DFT results

When Nb5Ir7 (Pmm2, no. 25) is calculated with DFT (r2SCAN), the 400–700 nm absorption cross section per volume of a sphere in water in the small-particle limit is 9.4 μm²/μm³ and the 700–1350 nm absorption cross section per volume of a sphere in water in the small-particle limit is 3.7 μm²/μm³.

When tin disulfide (P6_3/mmc, no. 194) is calculated with r2SCAN+rVV10, the distance between the nearest tin and sulfur atoms is 2.57 Å.

When LaYScTe3 (P2_1/m, no. 11) is calculated with r2SCAN+rVV10, the DOS(E_F) is 0.44 per eV per atom.

We ran r2SCAN+rVV10 on Cd2PdCl6 (C2/c) and found that its average QTAIM atomic volume of Cd is 17.3 Å³, its average QTAIM atomic volume of Pd is 20.8 Å³ and its average QTAIM atomic volume of Cl is 29.3 Å³.

We ran DFT (r2SCAN) on MgPd2Pt5 (I4/mmm, no. 139) and found that its distance between the nearest magnesium and platinum atoms is 2.76 Å and its distance between the nearest palladium and platinum atoms is 2.76 Å.

We ran DFT (r2SCAN) on ZrCu2 (Cmcm, no. 63) and found that its V_zz(Zr) is 4.19 ×10²¹ V/m², its η_Q(Zr) is 0.02, its absolute value of eQV_zz/h at the zirconium nucleus is 17.8 MHz, its highest pure quadrupole resonance frequency of zirconium is 5.35 MHz, its V_zz(Cu) is 3.72 ×10²¹ V/m² and its η_Q(Cu) is 0.07.

We ran DFT (r2SCAN) on Sc3Pd2In3 (P-62m) and found that its 400–700 nm absorption cross section per volume of a sphere in water in the small-particle limit is 19 μm²/μm³ and its 700–1350 nm absorption cross section per volume of a sphere in water in the small-particle limit is 4.7 μm²/μm³.

We ran DFT (r2SCAN) on YbIrF7 (P2_1, no. 4) and found that its theoretical minimum direct energy gap is 0.19 eV.

When Ru4RhGa5 (P4/mmm, no. 123) is calculated with DFT (r2SCAN), the bulk modulus B_0 is 223 GPa.

When BaVO2(SeO3)F (Pbca, no. 61) is calculated with DFT (r2SCAN), the B/G ratio is 1.81, the longitudinal elastic wave velocity (v_l) is 4.17 km/s, the speed of sound (transverse waves) is 2.35 km/s, the mean sound velocity v_m is 2.61 km/s, the θ_D is 312 K and the theoretical minimum κ_L is 0.79 W m⁻¹ K⁻¹.

When EuRh2P2 (I4/mmm, no. 139) is calculated with DFT (r2SCAN), the average QTAIM atomic volume of Eu is 16.7 Å³, the average QTAIM atomic volume of Rh is 16.0 Å³ and the average QTAIM atomic volume of P is 15.6 Å³.

We ran DFT (r2SCAN) on Mg4HfIn7 (P-3m1, no. 164) and found that its average QTAIM atomic volume of Mg is 8.7 Å³, its average QTAIM atomic volume of Hf is 20.7 Å³ and its average QTAIM atomic volume of In is 32.1 Å³.

We ran DFT (r2SCAN) on Ti6GaSb2 (P-62m, no. 189) and found that its bulk modulus B_0 is 121 GPa.

When Ce3Y5N8 (R-3m, no. 166) is calculated with DFT (r2SCAN), the Ce 5d partial density of states at the Fermi level per eV per Ce atom is 0.21, the Ce 4f partial density of states at the Fermi level per eV per Ce atom is 1.44, the Y 4d partial density of states at the Fermi level per eV per Y atom is 0.20 and the N 2p partial density of states at the Fermi level per eV per N atom is 0.031.

We ran DFT (r2SCAN) on PdUSe3 (Pnma) and found that its distance between the nearest palladium and selenium atoms is 2.49 Å and its distance between the nearest uranium and selenium atoms is 2.88 Å.

We ran DFT (r2SCAN) on ZrAgAuZn (F-43m, no. 216) and found that its DOS(E_F) is 0.34 per eV per atom.

We ran DFT (r2SCAN) on Y2RhSn (P2_1/m, no. 11) and found that its 400–700 nm absorption cross section per volume of a sphere in water in the small-particle limit is 18 μm²/μm³ and its 700–1350 nm absorption cross section per volume of a sphere in water in the small-particle limit is 5.7 μm²/μm³.

When BiNiPaO6 (P312) is calculated with r2SCAN+U, the magnitude of the Ni spin magnetic moment with spin-orbit coupling is 1.70 Bohr magnetons.

We ran DFT (r2SCAN) on Hf4AlP (P4/mcc, no. 124) and found that its atomic volume is 18.8 Å^3/atom.

When perovskite NdTiO3 is calculated with hybrid DFT (HSE06) (remark: 4f levels left out), the theoretical minimum direct energy gap is 1.91 eV.

We ran DFT (r2SCAN) on Na5Y4Si4O16F (I-4, no. 82) and found that its C16 is -6.9 GPa.

We ran DFT (r2SCAN) on Sc4FeCo (P4/mmm, no. 123) and found that its bulk modulus B_0 is 69 GPa.

When Ti4CP2 (Pbam) is calculated with DFT (r2SCAN), the distance between the nearest titanium and carbon atoms is 2.03 Å and the distance between the nearest titanium and phosphorus atoms is 2.45 Å.

When HgNiO (Cmmm) is calculated with DFT (r2SCAN), the distance between the nearest nickel and oxygen atoms is 1.90 Å and the Hg–Hg nearest-neighbor distance is 2.78 Å.